At the TASK level, Sb substituting for Zn in Ba2ZnO2Cl2 [C2/m] (1 in 6) shows a total magnetic moment per cell of 1.008 μB and a highest spin moment of any atom of 0.356 μB.
At the optPBE-vdW level, an As substitutional on S (site 1 of 4) in hexagonal ZnIn2S4 [P-3m1] (1 in 24) (remark: doubtful: the moment doesn't fit the electron count, so bands are partly filled on this k-mesh) shows a total magnetic moment per cell of 0.778 μB and a highest spin moment of any atom of 0.109 μB.
According to r²SCAN, a Mn substitutional on Nb in monoclinic AlNbO4 [C2/m] (1 in 6) has a total magnetic moment per cell of 2 μB and a highest spin moment of any atom of 1.881 μB.
At the BEEF-vdW level, an As substitutional on Se (next to 3 Hf) in Hf2PtS4Se2 [P3m1] (12.5% As) (remark: doubtful: it relaxed to a cell whose proportions differ from the given one's by over 8%) shows a total magnetic moment per cell of 0.011 μB and a highest spin moment of any atom of 0.000 μB.